First-principles data

A (100) thin film of intermetallic Ti2Nb3Ru5 (about 13 Å thick ({211} on the underlying cubic axes), with Co for the outermost Ru) was studied in r2SCAN, where its WF equals 3.96 eV. A Sb dopant on a Cr site in intermetallic WMo2Cr in F-43m (1 in 8) was studied in PET-OMat-S (machine-learned potential), where its substitution energy E_sub equals 1.71 eV. SeSr3Te2 in P-3m1 was studied in GW (G0W0@r2SCAN), where its computed bandgap energy equals 2.98 eV. The (110) surface of barium gold silicide (BaAu2Si) in I41/amd (5.6 Å film) was studied in HSE06, where its computed bandgap energy equals 0.00 eV. Within HISS, the (001) surface of barium titanium sulfide (BaTiS4) in C2/c (13.9 Å film) is found to have an E_vac − E_VBM of 6.14 eV. Within HSE06, SrCaF2 in R-3m is found to have a computed bandgap energy of 0.00 eV. Within HSE06, a neutral S vacancy (site 6 of 6) in Ag9BS6 in P1 (32-atom cell, from the pure elements) (remark: doubtful: it includes the strain energy of another functional's geometry) is found to have a defect formation enthalpy ΔHf of 1.29 eV. Within HSE06, the (010) surface of cesium cadmium tin telluride (Cs2Cd2SnTe4) in C2/m (9.3 Å film) is found to have a computed Eg (direct) of 1.836 eV. Within PBEsol, a Ti dopant on a Zr site in zirconium tantalum tungsten carbide (Zr2Ta2WC5) in C2/m (1 in 6) is found to have an average DOS within approximately ±0.4 eV of the Fermi level of 0.293 states/eV per atom. Within PET-OMat-S (machine-learned potential), a neutral Sc vacancy (site 1 of 2) in scandium manganese palladium germanide (Sc3Mn2PdGe3) in Amm2 (36-atom cell, from the pure elements) (remark: not the ground state) is found to have a defect formation enthalpy ΔHf of 3.20 eV. Within GAM, Sr substituting for Ba (6-fold site) in Ba3Mg2As4 in C2/m (1 in 12) is found to have a substitution energy E_sub of 0.12 eV. Within r2SCAN, neutral interstitial As in potassium platinum arsenide (K2PtAs2) in C2/c (30-atom cell) is found to have a maximum atomic displacement in the host lattice of 0.457 Å. ordered Zr2.5Ti0.5Zn2 in P4/mmm was studied in r2SCAN, where its average DOS within approximately ±0.2 eV of the Fermi level equals 0.678 states/eV per atom. Within r2SCAN+SOC, the (110) surface of intermetallic NbFe2In in Fm-3m (4.3 Å film) is found to have a WF of 4.42 eV. Within r2SCAN, Si substituting for C (site 1 of 2) in TaNb2C3 in C2/m (1 in 18) is found to have an average DOS within approximately ±0.4 eV of the Fermi level of 0.334 states/eV per atom. Within r2SCAN, a neutral As vacancy in ordered InP0.75As0.25 in I212121 (32-atom cell) (remark: doubtful: the moment doesn't fit the electron count, so bands are partly filled on this k-mesh) is found to have a total spin magnetic moment of the cell of 0.556 Bohr magnetons and a maximum site-projected spin moment of 0.039 Bohr magnetons. intermetallic Nb4W3Mo2 in P-3m1 was studied in HSE06, where its computed bandgap energy equals 0.00 eV. A Pb dopant on an As site in strontium palladium tin arsenide (SrPd2SnAs) in Cmme (1 in 6) was studied in PBEsol, where its average DOS within approximately ±0.4 eV of the Fermi level equals 0.498 states/eV per atom. A neutral Au-on-Cu antisite (next to 1 Au and 11 Cu) in intermetallic AuCu4 in Immm (35-atom cell) was studied in HSE06, where its average DOS within approximately ±0.4 eV of the Fermi level equals 0.223 states/eV per atom. Within HSE06, a 2D sheet of AlGeTe3 in Cmc21 (1 layer) is found to have a WF of 5.29 eV. Within HSE06, the (001) surface of Ca2RhN2 in I4/mmm (18.4 Å film) (remark: doubtful: it includes the strain energy of another functional's geometry) is found to have a surface energy of 0.81 J m-2. Within PBEsol, an In dopant on a Zn site in intermetallic BaMgZn2Al2 in P-3m1 (1 in 8) is found to have a substitution energy E_sub of 0.03 eV. Within HSE06, intermetallic Hf5Sn3 in P63/mcm is found to have an average DOS within approximately ±0.4 eV of the Fermi level of 0.430 states/eV per atom. Nb4Pt5Ge5 in P1 was studied in r2SCAN, where its lattice constant a equals 6.030 Å, its b-axis lattice constant equals 7.343 Å and its c lattice constant equals 7.343 Å. intermetallic Mg2Pd5Ag2Au3 in C2/m was studied in SevenNet-l3i5 (machine-learned potential), where its aggregate shear-wave velocity VS equals 1.760 km s⁻¹ and its θD from the mean sound velocity equals 230.9 K. Within HSE06, a neutral Ti vacancy in intermetallic TiW2Mo4Al in R-3m (32-atom cell, from the pure elements) (remark: doubtful: it includes the strain energy of another functional's geometry) is found to have a defect formation enthalpy ΔHf of 4.38 eV. Within HSE06, the (100) surface of AsLi2S4Tl in I-42m (13.2 Å film) is found to have a computed Eg (direct) of 2.551 eV. Within PBEsol, the (110) surface of intermetallic CoCu3Al in I4mm (3.8 Å film) is found to have an average nearest-neighbor distance of 2.377 Å, an extent of the slab's atomic coordinates along the surface normal of 2.505 Å and a smallest interatomic separation of 2.285 Å. The (111) surface of intermetallic Ra2Sn in Fm-3m (9.8 Å film) was studied in HSE06 (remark: doubtful: this k-mesh is coarse for a metal), where its E_vac − E_VBM equals 2.23 eV. The (101) surface of intermetallic FeIr3Ga2 in P4/mmm (5.7 Å film) was studied in HSE06 (remark: doubtful: it includes the strain energy of another functional's geometry), where its surface energy equals 2.40 J m-2. intermetallic Mn3Fe3Co in R3m was studied in r2SCAN (remark: not the ground state; doubtful), where its formation energy per atom equals 0.15 eV atom⁻¹. niobium pentaiodide (NbI5) in P21/c was studied in LDA, where its computed largest eigenvalue gap in the neighborhood of the Fermi level equals 0.734 eV and its computed HOMO-LUMO gap equals 0.734 eV. Measurements on NbI5 (phase not stated) find a band gap of 1.0 eV.